Computed values

| Formula | Symmetry | System | Method | Remark | Result |
|---|---|---|---|---|---|
| Ge5Si | C2/m | (100) surface, 11.9 Å film, hydrogen-capped | PBEsol | - | IP 4.31 eV |
| H2HgNCl | Pmma | neutral native N interstitial (N_{i}), simulation box of 40 atoms | HSE06+D3(BJ) | doubtful | calculated widest gap in the density of states around EF 2.509 eV |
| Lu7YC3N | Cm | - | HSE06 | - | formation energy from the elements -0.65 eV atom⁻¹ |
| VNbO4 | C2/c | Ni substituting for V, 1 in 4 | PBEsol | - | DOS within ~0.4 eV of EF 0.460 states/eV per atom; spin polarization around the Fermi energy 57.50 %; total spin moment per cell 6.971 μ_B; maximum spin magnetic moment on a single atom 1.488 μ_B |
| Ta2TiC3 | Pmmm | neutral Ti-on-Ta antisite (site 2 of 3), 48-atom cell, from the pure elements | PET-MAD-S 1.6 (machine-learned potential) | - | formation enthalpy -0.69 eV |
| Au4Hf2ZrSn4 | I-42m | neutral Au interstitial, 33-atom cell, from the pure elements | PET-MAD-S 1.6 (machine-learned potential) | - | formation enthalpy 0.46 eV |
| Ga3InN2As2 | R3m | (11-20) face, 7.2 Å thick film | HSE06 | - | EA 4.13 eV |
| Pt8NbTa3 | Immm | - | r2SCAN+SOC | - | DOS within ~0.4 eV of EF 0.391 states/eV per atom |
| InRh3Mg2 | P4/mmm | (1 0 1) face, 11.9 Å thick film | r²SCAN | - | calculated bandgap 0.00 eV |
| Hf4Ti2Al3C3 | C2/c | Ge substituting for C (site 2 of 2), 1 in 6 | r2SCAN-L | - | DOS within ~0.4 eV of EF 0.421 states/eV per atom |
| Pd4W | I4/m | (0 0 1) face, 5.7 Å thick film | PBEsol | doubtful: this method may have relaxed the cell to another structure than the given one | DOS within ~0.2 eV of EF 1.032 states/eV per atom |
| CoLa3 | Pnma | (0 0 1) face, 9.7 Å thick film | r²SCAN | - | DOS within ~0.2 eV of EF 1.335 states/eV per atom |
| Cu3ZnO4 | Pm-3m | - | SevenNet-l3i5 (machine-learned potential) | - | bulk modulus B0 168 GPa |
| Rh4ScLa2Ge3 | C222 | - | r²SCAN | - | DOS within ~0.4 eV of EF 0.572 states/eV per atom |
| Sn4AuPd2 | C2/m | - | PET-OMat-S (machine-learned potential) | - | bulk modulus B0 73 GPa |
| HfTa2TiO8 | Cm | neutral O vacancy (site 7 of 8), 36-atom cell, from the pure elements | r2SCAN+D3(BJ) | - | formation enthalpy 6.36 eV |
| Ni3Ga2Al | P-3m1 | (10-10) surface, 10.5 Å film | r²SCAN | - | γ_surf 1.71 J m⁻² |
| Ga3Al3AuLa | P4mm | - | LAK | doubtful: it includes the strain energy of another functional's geometry | formation energy from the elements -0.42 eV atom⁻¹ |
| MgZn3Si2O8 | Imm2 | neutral O vacancy (next to 1 Si and 3 Zn), 28-atom cell, from the pure elements | PBEsol | - | formation enthalpy 4.47 eV |
| Y3AuAl3Si2 | P-62m | (10-10) surface, 6.0 Å film | LDA | - | calculated bandgap 0.00 eV |
| In8AlGaP6Sb4 | C2 | - | HSE06 | - | formation energy from the elements -0.26 eV atom⁻¹ |
| V3Ti5C2N2 | Cm | (0 1 0) face, 10.2 Å thick film | LDA | - | magnetic moment per atom 0.12 μB/atom |
| ZnMnSr2O2S2 | Cm | - | r²SCAN | - | calculated widest gap in the density of states around EF 2.164 eV; calculated ε(lowest unoccupied) − ε(highest occupied) 2.164 eV |
| LaSc5Al4 | P4/mmm | (101) surface, 13.2 Å film | PBEsol | - | DOS within ~0.2 eV of EF 0.895 states/eV per atom |